Simulation summary

When monoclinic Ag2Ca4Sr(0 0 1) [P21/m, No. 11] (slab thickness = 8.2 Å) is calculated with r2SCAN (remark: doubtful), the D(E) averaged from about 0.2 eV below to about 0.2 eV above E_F is 0.676 states/eV per atom. We ran r2SCAN on tetragonal AgAuTa(1 1 0) [P4/nmm, No. 129] (slab thickness = 4.0 Å) and found that its D(E) averaged from about 0.2 eV below to about 0.2 eV above E_F is 0.537 states/eV per atom. We ran HSE06 on tetragonal CuGa5Ti4 [P4/m, No. 83] and found that its D(E) averaged from about 0.2 eV below to about 0.2 eV above E_F is 0.443 states/eV per atom. When monoclinic BiFeSc4(0 0 1) [C2/c, No. 15] (slab thickness = 7.7 Å) is calculated with HSE06, the D(E) averaged from about 0.2 eV below to about 0.2 eV above E_F is 0.603 states/eV per atom. We ran PBEsol on orthorhombic SSc3Se2(0 0 1) [Immm, No. 71] (slab thickness = 11.4 Å) and found that its D(E) averaged from about 0.2 eV below to about 0.2 eV above E_F is 0.503 states/eV per atom. We ran HSE06 on the (100) surface of CaPdPtGe2 [P4/nmm] (8.6 Å film) and found that its D(E) averaged from about 0.2 eV below to about 0.2 eV above E_F is 0.424 states/eV per atom. When cubic BiFr3 [Fm-3m, No. 225] is calculated with r²SCAN+SOC (remark: doubtful), the D(E) averaged from about 0.2 eV below to about 0.2 eV above E_F is 0.240 states/eV per atom. We ran WC on orthorhombic AuBaGa2(0 0 1) [Cmcm, No. 63] (slab thickness = 3.6 Å) and found that its D(E) averaged from about 0.2 eV below to about 0.2 eV above E_F is 1.189 states/eV per atom.